Formula  Symmetry  System  Theory  Remark  Energy of formation [eV]
Nb<sub>6</sub>PtGe  Pm-3  neutral V<sub>Pt</sub>, 32-atom cell, from the pure elements  DFT (PBEsol)  -  4.63
LaPd<sub>2</sub>Al<sub>2</sub>  P4/nmm  neutral La<sub>Al</sub> (4-fold site), 30-atom cell, from the pure elements  r2SCAN+D3(BJ)-ATM  doubtful: it includes the strain energy of another functional's geometry  1.15
Cd<sub>4</sub>SnS<sub>5</sub>  I4/mmm  neutral V<sub>Cd</sub> (site 1 of 2), 50-atom cell, from the pure elements  r2SCAN meta-GGA  -  0.64
La<sub>2</sub>Rh<sub>3</sub>Ge  R-3m  neutral V<sub>Rh</sub>, 24-atom cell, from the pure elements  r2SCAN+D3(BJ)  -  2.06
TiSi<sub>3</sub>O<sub>8</sub>  Pmmm  neutral V<sub>Si</sub> (site 1 of 3), 36-atom cell, from the pure elements  DFT (PBEsol)  -  13.87
PdNi<sub>7</sub>  Fm-3m  neutral V<sub>Ni</sub> (next to 12 Ni), 32-atom cell, Ni-rich  HSE06 hybrid DFT  doubtful: it includes the strain energy of another functional's geometry  1.74
La<sub>2</sub>RhNiB<sub>2</sub>N<sub>2</sub>  P-4m2  neutral V<sub>Ni</sub>, 32-atom cell, from the pure elements  MACE-MPA-0 (machine-learned potential)  -  1.49
CaY<sub>2</sub>ZrAs<sub>4</sub>  P2/m  neutral V<sub>Ca</sub>, 32-atom cell, from the pure elements  PET-OMat-S (machine-learned potential)  -  4.30